First-principles data

NH$_3$* on Cl-precovered Rh(111), 6.0 Cl nm⁻², periodic surface cell of 1.01 square nanometres / rev-vdW-DF2 / minimum bond length from adsorbed-species nitrogen to surface rhodium: 2.13 Å / nitrogen–hydrogen bond length in the adsorbate: 1.03 Å